Compound  Case  Method  Remark  Result
Al(CH3CH(CH2)CH3)(CH3)* → Al(CH3CH(CH2)CH3)* + CH3* on the Al-terminated Al3Ta(110) surface  -  harmonic transition-state theory on optB88-vdW//rev-vdW-DF2  the same calculation in rev-vdW-DF2 missed its lab check on barriers; no saddle, as the path falls straight to the products  log10 of the forward rate constant in s⁻¹ (200 °C) 11.2; log10 of the forward rate constant in s⁻¹ (300 °C) 11.5; log10 of the forward rate constant in s⁻¹ (400 °C) 11.7; log10 of the backward rate constant in s⁻¹ (300 °C, per site at unit coverages) 12.2
splitting of CCH2CH2CCCHCHC* into co-products CCH2CH2C* and CCHCHC* on the (111) face of iridium  -  harmonic transition-state theory on rev-vdW-DF2  this method missed its lab check on barriers  log10 of the forward rate constant in s⁻¹ (200 °C) -2.4; log10 of the forward rate constant in s⁻¹ (300 °C) 0.3; log10 of the forward rate constant in s⁻¹ (400 °C) 2.3; log10 of the backward rate constant in s⁻¹ (300 °C, per site at unit coverages) -3.2
reaction Cu(CF3C(O)CC(CF3)O)(hfac)* → Cu(hfac)* + CF3C(O)CC(CF3)O* on Al-terminated θ-CuAl2(001)  hfac: hexafluoroacetylacetonate  harmonic transition-state theory on r2SCAN+rVV10//rev-vdW-DF2  the same calculation in rev-vdW-DF2 missed its lab check on barriers; the saddle has no imaginary mode on a rigid slab; the surface itself rearranges; further bonds break past the saddle  log10 of the forward rate constant in s⁻¹ (200 °C) 4.6; log10 of the forward rate constant in s⁻¹ (300 °C) 6.2; log10 of the forward rate constant in s⁻¹ (400 °C) 7.2; log10 of the backward rate constant in s⁻¹ (300 °C, per site at unit coverages) -1.7
fragmentation of surface-bound SiI3OCH(CH2N(CH3)2)(CH3) into SiI3 and 1-dimethylamino-2-propanolate (dmap) adsorbates on NiSi2(111) with silicon termination  dmap: 1-dimethylamino-2-propoxide  harmonic transition-state theory on RPBE//rev-vdW-DF2  only an estimate, as no saddle converged; the reactant is unbound in this method, so this means little  log10 of the forward rate constant in s⁻¹ (200 °C) 7.6; log10 of the forward rate constant in s⁻¹ (300 °C) 8.6; log10 of the forward rate constant in s⁻¹ (400 °C) 9.2
elementary step CHCCHO* + O* → CHCCO* + OH* on Cu(111)  -  harmonic transition-state theory on rev-vdW-DF2  this method missed its lab check on barriers  log10 of the forward rate constant in s⁻¹ (200 °C, per site at unit coverages) 4.3; log10 of the forward rate constant in s⁻¹ (300 °C, per site at unit coverages) 6.0; log10 of the forward rate constant in s⁻¹ (400 °C, per site at unit coverages) 7.2; log10 of the backward rate constant in s⁻¹ (300 °C, per site at unit coverages) 3.2
elementary step CH3C(C)CH2* + O* → CH3C(C)CH* + OH* on Ru(0001)  -  harmonic transition-state theory on r2SCAN+rVV10//rev-vdW-DF2  the same calculation in rev-vdW-DF2 missed its lab check on barriers  log10 of the forward rate constant in s⁻¹ (200 °C, per site at unit coverages) -2.4; log10 of the forward rate constant in s⁻¹ (300 °C, per site at unit coverages) 0.3; log10 of the forward rate constant in s⁻¹ (400 °C, per site at unit coverages) 2.3; log10 of the backward rate constant in s⁻¹ (300 °C, per site at unit coverages) 4.3
reaction Al(Me-amd)Cl2* → AlCl2* + Me-amd* on Al-terminated RuAl(100)  Me-amd: N,N'-dimethylacetamidinate  harmonic transition-state theory on r2SCAN+rVV10//rev-vdW-DF2  the same calculation in rev-vdW-DF2 missed its lab check on barriers  log10 of the forward rate constant in s⁻¹ (200 °C) -4.2; log10 of the forward rate constant in s⁻¹ (300 °C) -1.0; log10 of the forward rate constant in s⁻¹ (400 °C) 1.3; log10 of the backward rate constant in s⁻¹ (300 °C, per site at unit coverages) 2.9; log10 of the reaction probability per collision from the gas (300 °C) -0.5
the reaction cyclo[CH(SiH3)CHCHCHCH]* → cyclo[CH(SiH2)CHCHCHCH]* + H* on Si-terminated Mo3Si(110)  -  harmonic transition-state theory on r2SCAN+rVV10//rev-vdW-DF2  the same calculation in rev-vdW-DF2 missed its lab check on barriers  log10 of the forward rate constant in s⁻¹ (200 °C) 11.2; log10 of the forward rate constant in s⁻¹ (300 °C) 11.6; log10 of the forward rate constant in s⁻¹ (400 °C) 11.9; log10 of the reaction probability per collision from the gas (300 °C) 0.0